Simulation summary

r2SCAN ΔSCF on r2SCAN+rVV10 geometries gives a surface Al atom (bonded to 5 O, and to O of the adsorbate; 0.9 Å below the adsorbate-free surface's top heavy atom) beside the adsorbed product of the step OH* + MeSO3H → O3SMe* + H2O on α-Al<sub>2</sub>O<sub>3</sub> (0001) (hydroxylated, bridging OH: 15.3 nm⁻²) (0.73 nm⁻² coverage) (remark: its lab check passed, but had no case like this; the product may have lower forms) a binding energy offset of the aluminum 2p3/2 photoemission peak from the substrate's own peak of 0.31 eV, an Al 2p3/2 XPS shift due to initial-state effects, measured from the substrate's own peak of 0.15 eV and a ΔBE_final(Al 2p3/2) vs. substrate peak of 0.16 eV.